Computed values

Formula	System	Method	Remark	Formation energy of the final state from the neutral site and gas-phase NH3 [eV]
a regular Si-O bond near the interface of HfO2/SiO2 on Si0.75Ge0.25(001) strained to Si	0.5 Å into the amorphous SiO2 from interface 1, the upper (001) face of Si0.75Ge0.25 against SiO2, total charge 0, reaction: Si-O + NH3 → Si-NH2 + H-O	r²SCAN+rVV10	one path at one site in one model; the products have a lower arrangement; not checked against measurements	0.55